r²SCAN+U gives barium manganate(V) (R-3m, No. 166) an average spin moment per Mn atom including induced moments of 2 μB.
r²SCAN+rVV10 gives C₁₀H₁₅Br₂Cl₃O (P2₁, No. 4) a shear modulus G of 4.9 GPa, an elastic modulus (E) of 12.8 GPa, a ν of 0.32, a mass per unit volume of 1.94 g/cm^3, a modulus of hydrostatic compression of 11.6 GPa and a universal anisotropy index (5G_V/G_R + K_V/K_R − 6) of 1.1.
r2SCAN gives BaO₆Se₂Zn (P2₁/c, No. 14) a closest Se–O contact distance of 1.67 Å, a closest Zn–O contact distance of 1.93 Å and a closest Ba–O contact distance of 2.69 Å.
r²SCAN+rVV10 predicts that I₈LiSn₃ (R-3m, No. 166) has a CIE L* of 55, a CIE 1976 a* coordinate of -3, a b* of -5 and a chroma in the CIE L*a*b* colour space of 6.
r2SCAN predicts that CaGa₃Sc₂ (P4/mmm, No. 123) has a CIE L* of 80, a CIE 1976 a* coordinate of -1, a b* of 1 and a chroma in the CIE L*a*b* colour space of 2.
r2SCAN gives Mo₄NbW (C2/m, No. 12) an ε″ (interband, 3 eV) of 23 and an ε″ (interband, 5 eV) of 22.
r²SCAN + SOC predicts that H₆KNaPt (P312, No. 149) has a r2SCAN band gap with spin-orbit coupling of 4.12 eV.
r2SCAN predicts that half-Heusler BiNiY has an electron occupation of the 6p subshell per bismuth atom of 3.7 and a barycentre of the filled part of the Bi 6p band referenced to the valence band edge E_v of -3.25 eV.
r2SCAN predicts that CrMnCoSi (F-43m) has a ħω_p (intraband, unscreened) of 1.75 eV, a lowest plasmon energy of 20.11 eV, a total solar absorptance of an opaque surface of 52 %, a daylight transmittance of a 10 nm film of 22 % and an average interband ε₂ between 800 and 2500 nm of 15.
r2SCAN gives AgCl₆NaRh (P-31c, No. 163) a net magnetization of 0.1 μ_B/atom.
r2SCAN predicts that CCoMn₂Sn (C2/m, No. 12) has a density of states at the Fermi energy including spin-orbit interaction of 0.45 per eV per atom.
r2SCAN gives Rh8Ir2Pt (C2/m) a ħω_p (intraband, unscreened) of 7.56 eV, a smallest principal Drude plasma energy ħω_p of 7.43 eV, a lowest plasmon energy of 8.88 eV, a LSPR quality factor −ε′/ε″ (λ = 633 nm) of 1.1, a total solar absorptance of an opaque surface of 17 % and a daylight transmittance of a 10 nm film of 10 %.
r²SCAN+rVV10 shifted to the HSE06 gap gives RbSeTeU (R3m, No. 160) a real part of the refractive index at 589 nm with the electric field perpendicular to c of 1.79 and a refractive index for 589 nm light polarised parallel to the c-axis of 2.22.
r2SCAN predicts that Cu₄HfZn₄ (I4/mmm, No. 139) has a heat of formation of -0.1 eV per atom.
r2SCAN gives zinc tetracyanoplatinate (P4₂/mcm, No. 132) an average Bader charge of Zn of 1.39 e, an average Bader charge of Pt of 0.69 e, an average Bader charge of C of 0.95 e and an average Bader charge of N of -1.47 e.
r²SCAN shifted to the HSE06 gap gives BeCsH₃ (C2/m, No. 12) a long-wavelength refractive index of 1.64, an ε_∞ of 2.70, a n(589 nm) of 1.67, a long-wavelength birefringence of 0.045, a birefringence at 589 nm of 0.050 and a V_d of 35.
r2SCAN gives Ag₁₀BaSr (Pmmm, No. 47) a heat of formation of -0.2 eV per atom.
r²SCAN+rVV10 gives Pb₂PoS (R-3m, No. 166) an E above hull of 39 meV per atom, an atomisation energy per atom of 3.40 eV per atom, a mass per unit volume of 8.81 g/cm^3 and a formation energy per atom including spin-orbit coupling of -0.339 eV per atom.
r2SCAN predicts that Ag₂AuCLa₆ (P2₁/c, No. 14) has an average Bader charge of La of 1.15 e, an average Bader charge of Ag of -1.61 e, an average Bader charge of Au of -1.62 e and an average Bader charge of C of -2.08 e.
r2SCAN predicts that Al₂GeO₅ (Cmcm, No. 63) has a B/G of 2.01, a v_l of 9.12 km s⁻¹, a shear-wave speed c_s of 4.99 km s⁻¹, a mean acoustic wave velocity of 5.56 km s⁻¹, a Debye characteristic temperature of 772 K and a theoretical minimum κ_L of 2.3 W m⁻¹ K⁻¹.
r2SCAN gives Ni8RhTe8 (Fm-3m) a stiffness coefficient c11 of 136 GPa, a stiffness coefficient c12 of 66.7 GPa and a stiffness coefficient c44 of 35.4 GPa.
r²SCAN shifted to the HSE06 gap predicts that barium zincate (R-3m, No. 166) has a lowest photon energy with direct absorption coefficient α_dir ≥ 1 μm⁻¹ of 4.59 eV, a calculated E_onset − E_g of 0.71 eV, a lowest photon energy with direct absorption coefficient α_dir ≥ 10 μm⁻¹ of 4.94 eV, a direct optical absorption coefficient α at λ = 589 nm of 0.00 per μm and an ideal PCE at 0.5 μm absorber thickness (direct transitions only) of 0.0 %.
r²SCAN+rVV10 gives NaSrTaS4 (P21/m) a closest Ta–S contact distance of 2.25 Å, a closest Na–S contact distance of 2.94 Å and a closest Sr–S contact distance of 2.96 Å.
r2SCAN predicts that BaIn₂Pd₃ (P6/mmm, No. 191) has a D(E_F) of 0.26 per eV per atom.